Simulation summary

formula  system  functional  remark  result
otherwise H-covered Ge(001) with a (2×1) reconstruction  reaction Cl* + H* → HCl(g) (recombinative desorption) with one atom from each of two neighbouring top atoms that aren't dimerised (GeH-Cl and SnH-H), 2.56 nm² supercell  transition-state theory on RPBE//r2SCAN+rVV10  r2SCAN+rVV10 missed its lab check on barriers; a lower path may exist  log10 of the rate coefficient for crossing the barrier, in s⁻¹, at 300 °C 1.8; log10 of the rate coefficient for crossing the barrier, in s⁻¹, at 400 °C 3.5; log10 of the rate coefficient for crossing the barrier, in s⁻¹, at 500 °C 4.8
H/Si(111) surface, H-covered everywhere but the reaction site  reaction Ge2H6(g) → Ge2H5* + H* (dissociative adsorption) at two neighbouring top atoms (bare Si and bare Si), 1.15 nm² supercell  transition-state theory on rev-vdW-DF2//r2SCAN+rVV10  r2SCAN+rVV10 missed its lab check on barriers  log10 of the surface reaction rate constant in s⁻¹, starting from the adsorbed state, at 1000 °C 11.8
otherwise H-covered Si(110)  reaction PH3(g) → PH2* + H* (dissociative adsorption; PH2 goes to the Si atom and H to the Ge atom) at two bonded surface atoms (bare Si and bare Ge), 1.25 nm² cell  transition-state theory on HSE06-D3(BJ)//r2SCAN+rVV10 with a CCSD(T) cluster correction  r2SCAN+rVV10 missed its lab check on barriers  log10 of the surface reaction rate constant in s⁻¹, starting from the adsorbed state, at 800 °C 8.8; log10 of the surface reaction rate constant in s⁻¹, starting from the adsorbed state, at 1000 °C 9.4
alpha-cristobalite SiO2 (101) surface, single silanol coverage 4.9 /nm²  reaction Hf-O-H* + HfCl4 → Hf-O-HfCl3* + HCl (next cycle's ligand exchange; following O-H* + HfCl4 → O-HfCl3* + HCl and then O-HfCl3* + H2O → O-HfCl2(OH)* + HCl and then O-HfCl2(OH)* + H2O → O-HfCl(OH)2* + HCl and then O-HfCl(OH)2* + H2O → O-Hf(OH)3* + HCl; the grafted Hf is bonded to one O and one OH of the surface), 1.63 nm² supercell  transition-state theory on r2SCAN+rVV10  this method missed its lab check on barriers; a lower path may exist  log10 of the surface reaction rate constant in s⁻¹, starting from the adsorbed state, at 100 °C -2.6; log10 of the surface reaction rate constant in s⁻¹, starting from the adsorbed state, at 200 °C 0.8; log10 of the surface reaction rate constant in s⁻¹, starting from the adsorbed state, at 300 °C 3.0; log10 of the surface reaction rate constant in s⁻¹, starting from the adsorbed state, at 400 °C 4.5
(100) crystal plane of beta-phase ZrF4, as a surface  ligand transfer F* + AlCl(CH3)2 → Cl* + AlF(CH3)2, which hands Cl to a top Zr atom (originally bonded to 6 F), 1.54 nm² supercell  transition-state theory on r2SCAN+rVV10  this method missed its lab check on barriers; a higher saddle may lie on the way; a lower path may exist; the products lie above the transition state  log10 of the surface reaction rate constant in s⁻¹ at 150 °C, from the adsorbed state 8.8; log10 of the surface reaction rate constant in s⁻¹ at 250 °C, from the adsorbed state 9.5; log10 of the surface reaction rate constant in s⁻¹ at 350 °C, from the adsorbed state 10.0
otherwise H-capped GaN(0001) (in-plane strain ε = −1.5%)  reaction CH3* + H* → CH4(g) (recombinative desorption) at two neighbouring top atoms (Ga-CH3 and Ga-H), three-quarters of the surface atoms H-terminated, A = 1.02 nm² per cell  transition-state theory on HSE06-D3(BJ)//r2SCAN+rVV10  r2SCAN+rVV10 missed its lab check on barriers  log10 of the rate coefficient for crossing the barrier, in s⁻¹, at 700 °C -0.4; log10 of the rate coefficient for crossing the barrier, in s⁻¹, at 900 °C 1.8; log10 of the rate coefficient for crossing the barrier, in s⁻¹, at 1100 °C 3.5
β-Si3N4(0001) surface with 6.0 NH2/nm² and 6.0 NH/nm²  reaction N-SiH(NMe2)2* + NH3 → N-SiH(NH2)(NMe2)* + HNMe2 (co-reactant's ligand exchange; following N-H* + SiH(NMe2)3 → N-SiH(NMe2)2* + HNMe2; the grafted Si is bonded to one NH of the surface), 1.50 nm² supercell  transition-state theory on ωB97M-V//r2SCAN+rVV10  r2SCAN+rVV10 missed its lab check on barriers  log10 of the surface reaction rate constant in s⁻¹, starting from the adsorbed state, at 300 °C -4.1; log10 of the surface reaction rate constant in s⁻¹, starting from the adsorbed state, at 400 °C -1.8
clean Si(001) 2×1  reaction As (second layer) + Si (top layer) → As (top layer) + Si (second layer) (direct exchange between the top two layers; the two bonded atoms swap places directly, with no adatom or vacancy to help), 2.36 nm² supercell  transition-state theory on RPBE//r2SCAN+rVV10  not checked against measurements; a bare dimer is flat rather than buckled in some state  log10 of the rate coefficient for crossing the barrier, in s⁻¹, at 400 °C 5.6; log10 of the rate coefficient for crossing the barrier, in s⁻¹, at 600 °C 7.4; log10 of the rate coefficient for crossing the barrier, in s⁻¹, at 800 °C 8.5; log10 of the rate coefficient for crossing the barrier, in s⁻¹, at 1000 °C 9.2
clean Si(001)-2x1, Ge top layer  reaction In (adatom) + Ge (top layer) → In (top layer) + Ge (adatom) (an adatom's exchange into the top layer), 2.36 nm² supercell  transition-state theory on HSE06-D3(BJ)//r2SCAN+rVV10  not checked against measurements; its electronic state is in doubt  log10 of the rate coefficient for crossing the barrier, in s⁻¹, at 400 °C -0.3; log10 of the rate coefficient for crossing the barrier, in s⁻¹, at 600 °C 2.7; log10 of the rate coefficient for crossing the barrier, in s⁻¹, at 800 °C 4.6; log10 of the rate coefficient for crossing the barrier, in s⁻¹, at 1000 °C 5.8
Mo(110) bearing 3.6 terrace I per nm²  etch step *MoI3 + *I → MoI4(g) (the Mo is an adatom, and takes I from the terrace), 1.12 nm² supercell  transition-state theory on RPBE//r2SCAN+rVV10  not checked against measurements; the products lie above the transition state  log10 of the rate coefficient for barrier crossing in s⁻¹ at 25 °C 10.0; log10 of the rate coefficient for barrier crossing in s⁻¹ at 250 °C 11.0; log10 of the rate coefficient for barrier crossing in s⁻¹ at 600 °C 11.6
bare amorphous HfO2 surface  ligand transfer O* + TiF4 → O-TiF3* + F*, which hands F to a top Hf atom (originally bonded to 5 O), 1.19 nm² supercell  transition-state theory on rev-vdW-DF2//r2SCAN+rVV10  not checked against measurements; a higher saddle may lie on the way; a ligand has nearly transferred in the adsorbed state; one patch of a glass that a learned potential made  log10 of the surface reaction rate constant in s⁻¹ at 150 °C, from the adsorbed state 2.1; log10 of the surface reaction rate constant in s⁻¹ at 250 °C, from the adsorbed state 4.1; log10 of the surface reaction rate constant in s⁻¹ at 350 °C, from the adsorbed state 5.5
bare α-Al2O3(0001)  reaction H2S → SH* + H* (dissociative adsorption), 1.37 nm² cell  transition-state theory on ωB97M-V//r2SCAN+rVV10  r2SCAN+rVV10 missed its lab check on barriers  log10 of the surface reaction rate constant in s⁻¹, starting from the adsorbed state, at 100 °C 10.4; log10 of the surface reaction rate constant in s⁻¹, starting from the adsorbed state, at 200 °C 10.7; log10 of the surface reaction rate constant in s⁻¹, starting from the adsorbed state, at 300 °C 10.9; log10 of the surface reaction rate constant in s⁻¹, starting from the adsorbed state, at 400 °C 11.1
bilayer-stepped 4H-SiC(000-1), otherwise H-saturated  reaction NH2* → NH* + H* (decomposition of an adsorbed fragment; the group's H moves to a surface Si atom that is two bonds from its site) at two neighbouring atoms of a step's edge (Si-NH2 and bare Si), 2.62 nm² supercell  transition-state theory on HSE06-D3(BJ)//r2SCAN+rVV10  r2SCAN+rVV10 missed its lab check on barriers  log10 of the rate coefficient for crossing the barrier, in s⁻¹, at 1100 °C 6.6; log10 of the rate coefficient for crossing the barrier, in s⁻¹, at 1350 °C 7.5; log10 of the rate coefficient for crossing the barrier, in s⁻¹, at 1600 °C 8.3
AlN(10-10) with NH2 on every surface Al and H on every surface N, one per atom  reaction N-H* + AlEt3 → N-AlEt2* + C2H6 (first ligand exchange), 0.93 nm² supercell  transition-state theory on rev-vdW-DF2//r2SCAN+rVV10  r2SCAN+rVV10 missed its lab check on barriers  log10 of the surface reaction rate constant in s⁻¹, starting from the adsorbed state, at 100 °C -1.6; log10 of the surface reaction rate constant in s⁻¹, starting from the adsorbed state, at 200 °C 1.3; log10 of the surface reaction rate constant in s⁻¹, starting from the adsorbed state, at 300 °C 3.1; log10 of the surface reaction rate constant in s⁻¹, starting from the adsorbed state, at 400 °C 4.4
clean Si(001) 2×1  reaction Si2H6(g) → Si2H5* + H* (dissociative adsorption; Si2H5 goes to the Ga atom and H to the Si atom) at the two atoms of one dimer (bare Si and bare Ga), 2.36 nm² supercell  transition-state theory on HSE06-D3(BJ)//r2SCAN+rVV10  r2SCAN+rVV10 missed its lab check on barriers; its electronic state is in doubt; one fragment hasn't reached its own site  log10 of the surface reaction rate constant in s⁻¹, starting from the adsorbed state, at 800 °C 9.8; log10 of the surface reaction rate constant in s⁻¹, starting from the adsorbed state, at 1000 °C 10.1
six-coordinate site of α-AlF3(01-12)  ligand transfer F* + Hacac → acac* + HF, which hands acac to a top Al atom (originally bonded to 6 F), 1.92 nm² supercell  transition-state theory on ωB97M-V//r2SCAN+rVV10  r2SCAN+rVV10 missed its lab check on barriers; a lower path may exist; the barrier may be largely the molecule's release from another site  log10 of the surface reaction rate constant in s⁻¹ at 150 °C, from the adsorbed state -12.2; log10 of the surface reaction rate constant in s⁻¹ at 250 °C, from the adsorbed state -7.4; log10 of the surface reaction rate constant in s⁻¹ at 350 °C, from the adsorbed state -4.2